When the rutile phase of TiO2 ((110) film clamped to the lattice of MoO2, space group Imma, the ideal rutile cell's axes a ≤ b) is calculated with r2SCAN+rVV10 (remark: this method missed its lab check; r2SCAN+rVV10 missed a lab check of how strain shifts anatase's soft mode; undoped rutile TiO2 comes out much too soft), the soft-mode frequency (E ∥ a) is 188 cm⁻¹, the soft TO mode frequency for E ∥ b is 188 cm⁻¹, the soft-mode wavenumber along c is 143 cm⁻¹, the soft-mode fraction of the ionic dielectric constant along a is 0.46, the soft-mode fraction of the ionic dielectric constant along b is 0.46 and the relative weight of the soft mode in the phonon part of the permittivity (E ∥ c) is 0.14.
We ran r²SCAN on Hf on Al's site next to N on O's site in alpha-Al2O3 (space group R-3c) (charge 0, C1 symmetry, atom: the defect's N, with 3 Al and 1 Hf as neighbours) (remark: the structure may be metastable in r2SCAN) and found that its largest principal self-force constant with all other atoms frozen is 36.7 eV/Å², its intermediate principal value of the onsite force-constant tensor Φ_ii (all other atoms clamped) is 27.1 eV/Å² and its on-site IFC (softest axis, other atoms fixed) is 15.8 eV/Å².
We ran RPBE//r2SCAN+rVV10 on the etch step (*O)3Si(NH2) + HF(g) + NH3(g) → (*O)2SiF(NH2) + *OH + NH3(g) (HF breaking the Si-O back bond, with NH3 as the proton's relay) on α-cristobalite SiO2(101) with 4.9 NH2 per nm² (1.63 nm² cell) (remark: r2SCAN+rVV10 missed its lab check on barriers; a better way to the gas may need less; the surface is metastable, as it has a lower form) and found that its overall activation energy (maximum energy rise from any state to any later state, desorption included) is 1.36 eV.
When wurtzite-type Zn0.67Mg0.33O containing La at 8.33% of cation sites and charge-balancing cation vacancies at 4.17% of cation sites (stress-free, one quasi-random Zn26Mg16La4O48 cell, single domain) is calculated with r²SCAN (remark: the same calculation in r2SCAN+rVV10 missed its lab check), the piezoelectric charge constant d33 is 20.4 pm/V, the piezoelectric charge constant d31 is -8.9 pm/V, the piezoelectric charge constant d15 is -24.4 pm/V and the effective d33,f of a film clamped by its substrate, along c is 10.73 pm/V.
We ran r2SCAN ΔSCF on r2SCAN+rVV10 geometries on a C atom (in C4H10AlO; bonded to H, O and 2 C) of reacted AlMe2(OiPr) (split into C4H10AlO (on Ru) and CH4 (with H from the slab, with no bond to the surface)) on H/Ru(0001) (1 ML, fcc hollow) (coverage 0.99 per nm²) (remark: not checked against measurements; other products may be lower) and found that its core-level C 1s binding-energy shift (relative to C bonded to H, O and 2 C in gaseous AlMe2(OiPr), after adding the adsorbate-free surface's work function) is -0.95 eV, its initial-state part of the C 1s shift (relative to C bonded to H, O and 2 C in gaseous AlMe2(OiPr), after adding the adsorbate-free surface's work function) is 0.89 eV and its final-state (screening) part of the C 1s shift (relative to C bonded to H, O and 2 C in gaseous AlMe2(OiPr), after adding the adsorbate-free surface's work function) is -1.84 eV.
We ran r2SCAN+rVV10 on the P21/c monoclinic phase of Hf0.5Zr0.5O2 with C dopants occupying 3.12% of cation sites (stress-free, one quasi-random Zr16Hf15CO64 cell) (remark: not checked against measurements) and found that its smallest pseudocubic lattice constant is 5.131 Å, its pseudocubic lattice parameter b_pc, with a_pc ≤ b_pc ≤ c_pc is 5.186 Å and its longest pseudocubic lattice parameter is 5.299 Å.
When Cl⁻ formation from gaseous C2F5Cl by electron-induced ion-pair dissociation, leaving C2F5⁺ (parent molecule: chloropentafluoroethane) is calculated with CCSD(T)//ωB97X-D3(BJ) (remark: not checked against measurements), the 0 K thermochemical threshold energy is 9.36 eV.
When ruthenium on an aluminum site at an antiphase domain boundary lying on (110) in IrAl (space group Pm-3m) (with a shift of 1/2[1-11], after sliding sideways from the ideal structure) is calculated with r²SCAN, the local magnetic moment on Ru in the site adjacent to the fault plane is 1.13 μ_B.